First-principles data

[HSE06 (partly with r²SCAN force constants) + T-matrix and Boltzmann transport] β-silicon carbide, Br_C, defects of charge +1, ignoring scattering from mobile carriers (remark: the same calculation in r2SCAN missed its lab check on dopants that give free carriers; the defect's scattering is probably a little low; may not be converged in the phonon mesh; from a small supercell, whose images affect the defect strongly): lattice contribution to the thermal conductivity at 300 K with 1 × 10¹⁷ defects per cm³ = 536 W m⁻¹ K⁻¹, lattice thermal conductivity (LTC) with 1 × 10^18 defects/cm^3 at T = 300 K = 503 W m⁻¹ K⁻¹, κL at 300 K with 1 × 10¹⁹ defects/cm³ = 389 W m⁻¹ K⁻¹, lattice thermal conductivity (LTC) with 1 × 10^20 defects/cm^3 at T = 300 K = 204 W m⁻¹ K⁻¹
[HSE06 (partly with r²SCAN force constants) + T-matrix and Boltzmann transport] corundum (alumina), Fe_i, orientation-averaged, defect charge +1, spin moment 3 μB, neglecting scattering by free electrons and holes (remark: the same calculation in r2SCAN missed its lab check on dopants that give free carriers; the defect's scattering is probably a little low; leaves out scattering by the defect's spin or reorientation): lattice contribution to the thermal conductivity at 300 K with 1 × 10¹⁷ defects per cm³ = 37.3 W m⁻¹ K⁻¹, lattice thermal conductivity (LTC) with 1 × 10^18 defects/cm^3 at T = 300 K = 37.1 W m⁻¹ K⁻¹, κL at 300 K with 1 × 10¹⁹ defects/cm³ = 35.5 W m⁻¹ K⁻¹, lattice thermal conductivity (LTC) with 1 × 10^20 defects/cm^3 at T = 300 K = 26.9 W m⁻¹ K⁻¹, lattice part of the thermal conductivity at 300 K with 1 × 10²¹ defects per cm³ = 12.9 W m⁻¹ K⁻¹